First-principles data

r²SCAN on HSE06 geometries run on wurtzite GaN [P63mc], interstitial F, charge 0, spin 1/2, about Cs symmetry, nucleus: Ga with 4 N at 1.95 Å, 1.95 Å from the atom with the most spin, mean of 2 alike (remark: this charge is never the stable one) finished: ⁶⁹Ga quadrupolar coupling constant CQ = 17.8 MHz, atomic spin population (Voronoi partitioning) = -0.008 electrons
rev-vdW-DF2 run on W(C2H4)Cl4 adsorbed on W(110) (remark: some starts fell apart, so it may be short-lived) finished: shortest W_ads–W_surf distance = 2.65 angstrom, nearest-neighbour C_ads–W_surf distance = 2.24 angstrom, nearest-neighbour H_ads–W_surf distance = 2.10 angstrom, nearest-neighbour Cl_ads–W_surf distance = 2.45 angstrom, W-C bond length of the adsorbed species = 2.34 angstrom, W-H bond length of the adsorbed species = 2.12 angstrom
r2SCAN run on amorphous InGaZnO4 of low density (5.24 g/cm³), In atom (with a share of the trapped electrons; neighbours O at 2.15, 2.23 and 2.40 Å; nearest metal Zn at 2.63 Å; 3.1 Å from the defect) at interstitial H (charge -1; as a hydroxyl; nearest metals Zn at 2.4 Å, Zn at 2.5 Å, Zn at 2.6 Å, In at 3.1 Å and Ga at 3.3 Å) (remark: a learned potential made the glass; metals trap two of the electrons, and in HSE06 such forms are almost never as stable as charge +1; includes a lasting rearrangement of the glass) finished: defect-induced increase in the s-electron population of the atom's sphere = 0.24
PBE0-D3(BJ)/SMD//B3LYP-D4 with no outer waters and a literature proton hydration energy run on dissociation C2H3N3 ⇌ C2H2N3⁻ + H⁺ in water, ligand, in any protonation state: 1,2,4-triazole (remark: the same calculation in ωB97M-V/SMD missed its lab check; the method's mean absolute error on like measurements is 3.8 log units) finished: acidity constant pK_a at 25 °C = 16.2
HSE06 on r²SCAN+rVV10 geometries run on baddeleyite-type TiO2 with 4 Hf for Ti in 8 formula units, one SQS supercell, lattice and ions fully relaxed (remark: not checked against measurements; functionals give different forms of the baddeleyite-type cell; these methods wrongly put other TiO2 phases below rutile; the baddeleyite-type cell's phonons weren't tested) finished: total energy with respect to the rutile phase = -31.0 meV per formula unit
ωB97M-V//ωB97X-D3(BJ) run on gas-phase dissociation InMe2(NMe2)⁻ → InMe(NMe2) + CH3⁻ (remark: not checked against measurements) finished: energy change on dissociation at 0 K = 3.02 eV
optB88-vdW//rev-vdW-DF2 run on NH3(ads) → NH2(ads) + H(ads) on Ru(0001) at a CH precoverage of 9.8 nm⁻², in-plane cell area 1.02 nm² (remark: not checked against measurements) finished: surface reaction energy ΔE, each adsorbate in its own cell = -0.04 eV
r²SCAN ΔSCF on HSE06 geometries run on SiO2 on Si(001), Si atom (bonded to 3 O at 1.64 to 1.66 Å and 1 Si at 2.32 Å; 1.4 Å from the defect's centre; 4.1 Å into the amorphous SiO2 from the interface) at an O vacancy (charge 0; 5.3 Å into the amorphous SiO2 from the interface) in a stack (remark: atoms' shifts narrowly missed their lab check; one small model of the interface; the frozen core made Si's shifts 12% too large in test molecules; includes this model's interface dipole) finished: Si 2p CLS vs. the average BE inside defect-free Si = 3.38 eV
HSE06 run on wurtzite-type Zn0.67Mg0.33O containing Al at 12.5% of cation sites and charge-balancing cation vacancies at 6.25% of cation sites, fully relaxed, single Zn23Mg16Al6O48 SQS (remark: not checked against measurements) finished: static dielectric constant perpendicular to c at fixed strain = 6.89, static dielectric constant parallel to c at constant strain, ε∥^S = 8.51
rev-vdW-DF2 run on cross-layer V_S–N_S complex in freestanding single-layer 2H-WS2 finished: stable charge state at midgap Fermi level = 0.00 e
transition-state theory on optB88-vdW//r²SCAN+rVV10 run on amorphous Ta2O5 surface with an OH density of 4.7 nm⁻², tricarbonyl(trimethylenemethane)ruthenium adsorbed on a full inhibitor layer of aniline (bound by aniline + OH* → C6H6N* + H2O; 3.9 per nm²), 1.27 nm² supercell, gas pressure 10 Pa (remark: not checked against measurements; one patch of a glass that a learned potential made; the slab has a lower form; with estimated vibrations) finished: log10 θ_mol,eq (fractional, non-reactive) at 250 °C = -7.3
RPBE run on Si dangling bond back-bonded to three N atoms near the interface of Si3N4 on the polar faces of Al0.25Ga0.75N, 5.1 Å into the amorphous Si3N4 from interface 2, the N face, (000-1), of Al0.25Ga0.75N against Si3N4, total charge 0, reaction: Si-H + H′2 → Si-H′ + HH′ (remark: one path at one site in one model; the products have a lower arrangement; not checked against measurements) finished: EFS relative to isolated neutral passivated site + H2(g) = 2.48 eV
ωB97X-D3(BJ) run on gas-phase reaction Si(CH3)3(N(CH3)2) + Si(OH)(OSiH3)3 → Si(CH3)3(OSi(OSiH3)3) + HN(CH3)2, second reactant: a molecular model of a lone silanol; surface modeled: silica finished: length of the newly formed Si–O bond in the first product = 1.66 angstrom, Mayer bond index for the Si-O bond formed in the first product = 1.03, partial charge on the reaction-site silicon of the first product (Hirshfeld) = 0.46 e, H–N internuclear separation for the new bond in the second-listed product = 1.01 angstrom, H–N Mayer bond order in the second product (new bond) = 0.98
HSE06-D3(BJ)//r²SCAN+rVV10 run on F-covered amorphous HfO2 (6.7 F atoms/nm²), reaction Hf(OCH3)* + 3 F* → Hf vacancy + HfF3(OCH3)(g) at a top Hf atom (originally bonded to 5 F and 1 O), surface area of 1.19 nm² per cell (remark: not checked against measurements; one patch of a glass that a learned potential made; the surface is metastable, as it has a lower form) finished: desorption energy of the etching product = 4.32 eV
HSE06 run on rhombohedral LaAlO3, V_La, lowest-energy configuration for each charge state (remark: rough, as the host's stress is far from linear; the supercell may bias an open shell's anisotropy; not checked against measurements) finished: lowest principal value of the elastic dipole tensor for q = -2, EF = E_VBM (positive = expansive) = -7.3 eV, elastic dipole tensor, middle principal component, q = -2, EF at VBM, positive if the defect expands the lattice = 2.5 eV, most positive principal value of the elastic dipole tensor for charge state -2, Fermi level pinned at the VBM (positive for an expansive defect) = 5.1 eV
ωB97X-D3(BJ) run on an intermediate of the gas-phase reaction SiCl3(CH2CH2CH3) + Si(NH2)4 → SiCl2(NH2)(CH2CH2CH3) + SiCl(NH2)3, singlet, whose only reacting bonds are the old Si-N and the new Si-N, off the path; second reactant: a molecular model of an amino group; surface modeled: silicon nitride finished: entropy relative to the separated reactants at 298 K and 1 bar = -175.8 J/(mol K), additional inter-reactant Cl–H bond distance = 1.78 angstrom, Mayer bond order of the extra chlorine–hydrogen bond connecting the two reactant fragments = 0.43, q_Hirshfeld (first reactant fragment) = -0.25 e
ωB97X-D3(BJ) run on gas-phase reaction Ru(EtCp)(dmpd) + Si(NH2)4 → Ru(NHSi(NH2)3)(EtCp) + Hdmpd, second reactant: a molecular model of an amino group; surface modeled: silicon nitride; Hdmpd: 2,4-dimethyl-1,3-pentadiene, dmpd: 2,4-dimethylpentadienyl (remark: the new group bends back onto the metal, which a surface may not allow) finished: reaction entropy ΔSr (298 K, 1 bar) = 58.5 J/(mol K), ΔZPE_rxn = -4.1 kJ mol⁻¹
HSE06 on r²SCAN geometries (VASP) run on Ge [Fd-3m], interstitial Cu atom at a coherent twin interface on the (111) plane, defect charge +1, most favorable bulk site taken as zero (remark: not checked against measurements) finished: site energy at 1.6 Å from the fault center with 6 Ge neighbors = -0.056 eV
PBE0-D3(BJ)//ωB97X-D3(BJ) run on gas-phase dissociative ionization e⁻ + TaCl(OMe) → TaCl + OCH3⁺ (rearranged) + 2 e⁻ (remark: not checked against measurements; a ground state's spin is unsure) finished: minimum energy thermochemically required for the reaction at 0 K = 12.72 eV
PBEsol on HSE06 geometries run on Si, Sb_Si–Zn_Si pair, charge 0, spin 1/2, about Cs symmetry, nucleus: Si with 4 Si at 2.36 to 2.37 Å, 3.81 Å from the atom with the most spin, mean of 2 alike (remark: probably depends on the cell's size; the isotropic part lacks core polarization) finished: ²⁹Si isotropic hyperfine coupling constant = -8.02 MHz, anisotropic part b of the silicon-29 hyperfine interaction (where A∥ = a + 2b) = -3.40 MHz
HSEsol run on alpha-quartz SiO2 [P3221], Pt_Si, lowest-energy configuration for each charge state (remark: the supercell may bias an open shell's anisotropy; not checked against measurements) finished: slope of the defect formation energy versus biaxial strain in the (001) plane (tensile positive) for charge state 0 = -67 meV/%, dE_f/dε for uniaxial stress ∥ [100] (ε > 0 in tension, q = 0, min. over orientations) = -46 meV/%, maximum ∂E_form/∂ε over orientations, uniaxial tension along [100] with lateral relaxation, charge state 0 = -3 meV/%
r2SCAN run on B33 HfPt [Cmcm], r2SCAN structure, axes a < c < b (remark: the lattice has imaginary phonons at 295 K in one or more functionals) finished: vF (Fermi-surface average) = 5.79 ×10⁵ m/s
PBEsol on r²SCAN geometries run on NiAl [Pm-3m], Fe_Ni, chemical potentials bounded by the elemental phases or spontaneous vacancy formation, competing compounds not considered (remark: not checked against measurements) finished: Fe impurity formation energy in the Ni-rich limit, referenced to bulk Fe = 0.65 eV, Fe impurity formation energy in the Al-rich limit, referenced to bulk Fe = -0.47 eV
rev-vdW-DF2 run on subsurface interstitial P under the Ni-terminated δ-Ni2Si(100) surface, axes b < a < c, 1.9 P atoms/nm², most stable site up to 2.15 Å deep (remark: a host atom moved far off its site) finished: vertical position of P above the clean surface's outermost atoms = -1.51 angstrom, nearest-neighbor P–Ni distance = 2.23 angstrom, nearest-neighbor P–Si distance = 2.37 angstrom, atoms-in-molecules (AIM) charge of phosphorus = -0.34 e
ωB97M-V//ωB97X-D3(BJ) run on gas-phase dissociative electron attachment e⁻ + Sn(OH)(acac) → Sn(acac)⁻ + OH, acac: acetylacetonato (remark: not checked against measurements; a ground state's spin is unsure) finished: minimum energy thermochemically required for the reaction at 0 K = 3.68 eV
r²SCAN+rVV10 run on a-C:H with 36 at.% H (modeled as C96H54), one Kr atom, static geometry at the minimum-energy site of one simulation cell, centre 2.79 Å from the closest atom of the guest-free glass, closest contact Kr···H = 2.81 Å (remark: the glass is a bond-switching model) finished: Bader topological charge of Kr = 0.00 e, maximum host-atom displacement = 0.12 angstrom, deformation energy of the glass = 0.01 eV
r²SCAN+rVV10 run on C [P63/mmc], brittle cleavage parallel to the (0001) crystallographic plane, graphitic polymorph, split between adjacent atomic planes 3.33 Å apart in the bulk finished: unrelaxed E_sep (opening δ = 1.05 Å) = 0.206 J/m2, unrelaxed E_sep (opening δ = 1.4 Å) = 0.260 J/m2, unrelaxed E_sep (opening δ = 1.9 Å) = 0.312 J/m2, unrelaxed E_sep (opening δ = 2.6 Å) = 0.354 J/m2, unrelaxed E_sep (opening δ = 3.6 Å) = 0.385 J/m2, energy per unit area to pull the two halves far apart without relaxation = 0.425 J/m2
HSE06 run on cuprite (Cu2O), Co_Cu (remark: spin-orbit coupling matters here, and is left out; less sure for a partly filled d or f shell; this method missed its lab check) finished: charge-state transition level (+/0) referenced to the VBM = 0.64 eV, charge-state transition level (+/0) under the CBM = 1.39 eV
ωB97X-D3(BJ) run on the gas-phase insertion Al(CH3)2Cl + SiH2 → Al(SiH2Cl)(CH3)2 finished: reaction entropy ΔSr (298 K, 1 bar) = -138.9 J/(mol K), ΔZPE_rxn = 14.6 kJ mol⁻¹
CCSD(T)//ωB97X-D3(BJ) run on the gas-phase dissociative electron attachment e⁻ + AlMe(OMe) → AlMe + OCH3⁻ (remark: not checked against measurements) finished: minimum energy thermochemically required for the reaction at 0 K = 1.84 eV
optB88-vdW//rev-vdW-DF2 run on RuH(PF3)3* dissociation to RuH(PF3)2* + PF3* on RuAl(100)-Al (remark: this method puts whole depositions too far uphill; an adsorbate has partly split) finished: surface reaction energy ΔE, each adsorbate in its own cell = -1.16 eV
RPBE ΔSCF on r²SCAN+rVV10 geometries run on clean (010)-oriented NiSi surface (Pnma convention, b shorter than a and c), surface Ni atom (bonded to 4 Si, and to C and Zn of the adsorbate; 0.2 Å above the adsorbate-free surface's top heavy atom) beside reacted ZnEt2 (split into C2H5Zn (on Ni and Si) and C2H5 (on Si)), adsorbed at a surface density of 0.44 × 10¹⁴ per cm² (remark: its lab check passed, but had no case like this; the thin slab distorts; the surface is metastable, as it has a lower form; other products may be lower) finished: EB(Ni 2p3/2) − EB(substrate Ni 2p3/2) = -0.78 eV